Calculated properties

Antisite B on the N sublattice in cubic BN (charge +3, spin 1/2, about C1 symmetry, nucleus: B with 2 N at 1.58 to 1.70 Å and 3 B at 1.67 to 1.87 Å, part of the defect and with the most spin) was studied in DFT-HSE06 (remark: this charge is never the stable one), where its quadrupole coupling eQVzz/h of ¹¹B equals 2.24 MHz, its field-gradient asymmetry η equals 0.08, its net spin on the atom (in its Voronoi cell) equals 0.321 electrons, its net s spin on the atom (in its PAW sphere) equals 0.016 electrons and its net p spin on the atom (in its PAW sphere) equals 0.236 electrons.
An unsupported Ø 0.63 nm nanowire with [0001] axial orientation, made of Al3Ir [P63/mmc] (16 atoms/cell, cell formula Al12Ir4) was studied in DFT-r2SCAN (remark: partly reconstructed from the ideal cut), where its mean change in bond length on relaxing from the ideal cut equals 3.1 % and its largest distance between nuclei across the wire equals 5.1 Å.
Within PBEsol ΔSCF on HSE06 geometries, an O atom (bonded to 1 Zr at 2.05 Å and 2 Hf at 2.11 to 2.13 Å; 5.1 Å from the defect's centre; 2.8 Å into the amorphous Hf0.5Zr0.5O2 from the interface) at an O vacancy (charge 0; 5.6 Å into the amorphous Hf0.5Zr0.5O2 from the interface) in a stack of a-Hf0.5Zr0.5O2 on a-SiO2 (remark: atoms' shifts narrowly missed their lab check; one small model of the interface; includes a wider rearrangement of the stack) is found to have a core-level O 1s binding-energy shift (relative to the mean line inside the amorphous Hf0.5Zr0.5O2 without the defect) of -0.06 eV, an initial-state part of the O 1s shift (relative to the mean line inside the amorphous Hf0.5Zr0.5O2 without the defect) of -0.12 eV and a final-state (screening) part of the O 1s shift (relative to the mean line inside the amorphous Hf0.5Zr0.5O2 without the defect) of 0.06 eV.
A neutral Se atom on As's site in clean GaAs(111)B-(2×2) surface (A = 1.66 nm² per surface cell) was studied in r²SCAN+rVV10 (remark: this method missed its lab check; the dopant has lost some of that site's bonds), where its segregation energy from the fifth atomic layer to an adatom's place (negative if favourable) equals -0.12 eV.
Within DFT-r2SCAN, an O atom (of a hydroxyl; neighbours Zn at 2.00 Å (which has 4 O), Zn at 2.01 Å (4 O), Zn at 2.04 Å (4 O); H at 0.975 Å; 0.98 Å from the defect) at interstitial H (charge -1; as a hydroxyl; nearest metals Zn at 2.2 Å, Zn at 2.4 Å, Zn at 2.4 Å, Zn at 2.4 Å and Zn at 2.8 Å) in amorphous Ga-Zn oxide (Ga:Zn = 1:5) (remark: not checked against measurements; a learned potential made the glass; it may ionize in a larger cell; metals trap two of the electrons, and in HSE06 such forms are almost never as stable as charge +1; includes a lasting rearrangement of the glass; without the cell's charged background, about 0.2 eV higher per unit of positive charge; with the core hole its sign may differ) is found to have an initial-state O 1s binding-energy shift (relative to its element's mean in the defect-free film) of 1.20 eV and an initial-state O 1s binding-energy shift (relative to the same atom without the defect) of 0.97 eV.
A Zn atom (bonded to 4 O; 2.10 Å from the defect) at an O vacancy (charge +2; the missing O was bonded to 2 In and 1 Zn; nearest metals Zn at 2.1 Å, In at 2.4 Å, In at 2.8 Å, Zn at 3.1 Å and Zn at 3.1 Å) in amorphous In-Ga-Zn oxide (In:Ga:Zn = 2:1:3) was studied in LAK on r²SCAN geometries (remark: such values missed their lab check; a learned potential made the glass; includes a lasting rearrangement of the glass), where its quadrupole coupling C_Q of ⁶⁷Zn equals -14.5 MHz.
Within BEEF-vdW + harmonic transition-state theory on rescaled rev-vdW-DF2 geometries and vibrations, inward diffusion of N at the Ni/Si-terminated NiSi(010) surface (axes b < a < c, the most weakly bound atom of an adsorbed layer of 5.2 N atoms/nm² (3 per cell), with the others left on the surface, from its most stable site on the surface to that up to 2.15 Å deep) (remark: not checked against measurements) is found to have a log10 of the rate constant in s⁻¹ (200 °C) of -12.9, a log10 of the rate constant in s⁻¹ (300 °C) of -8.3 and a log10 of the rate constant in s⁻¹ (400 °C) of -5.2.
Within HISS, an O vacancy with added H and F near the interface of HfO2/SiO2 on Si(001) (0.1 Å from the upper (001) face of Si, interface 1, into amorphous SiO2) (remark: one site in one model; not checked against measurements) is found to have a binding energy (positive if bound) relative to a free H atom and a free F atom (charge 0 before and after) of 7.27 eV, a binding energy (positive if bound) relative to a free H atom and a free F atom (Fermi level at the VBM of Si) of 7.27 eV, a binding energy (positive if bound) relative to a free H atom and a free F atom (Fermi level at mid-gap of Si) of 7.27 eV and a binding energy (positive if bound) relative to a free H atom and a free F atom (Fermi level at the CBM of Si) of 7.27 eV.
The ligand transfer F* + Si(CH3)4 → CH3* + SiF(CH3)3, which hands CH3 to a top Ga atom (originally bonded to 3 N and 3 F) on GaN(0001), with three F for every four top Ga atoms (1.40 nm² cell) was studied in RPBE//r²SCAN+rVV10 (remark: not checked against measurements; other bonds change too; the polar slab has an unscreened field), where its reaction energy (from the most strongly bound state found to the separated products) equals 0.34 eV.
Within DD-PBE0, amorphous gallium zinc oxide (1:2 Ga:Zn) with one O replaced by F (O site with d(O–Ga) = 1.77 Å and d(O–Zn) = 1.90, 1.96 Å in the defect-free cell, εF at CBM, μ = ½E(F2) and ½E(O2)) (remark: a learned potential made the glass; not checked against measurements; one site in one model; the ion has left its site, so it's more like an interstitial near a neutral vacancy) is found to have a formation energy (charge -1) of -0.14 eV.
Within DFT-r2SCAN, Cl substituting for Ni at the coincidence interface of Si-terminated NiSi2(111) with O-terminated α-quartz SiO2(0001) (interfacial solute density of one atom per 0.88 nm², 7:4 surface cells in coincidence at 19.1°, SiO2 side strained by 2.4% and 2.4%) (remark: not checked against measurements; an idealized interface, with no sites tried inside the SiO2; the partner has distorted; the solute relaxes over 1 Å off that site) is found to have a segregation energy from a substitutional site in bulk NiSi2 (negative if bound) (most stable site) of -6.00 eV.
Within HISS, H_i defect in amorphous In-Ga-Sn oxide, cation ratio In:Ga:Sn = 1:1:1 (site average, EF at the conduction-band edge, referenced to ½H2) (remark: a learned potential made the glass; not checked against measurements) is found to have a formation energy (charge +1) of -0.72 eV and a formation energy (charge -1, counting only the hydride at -1) of 0.98 eV.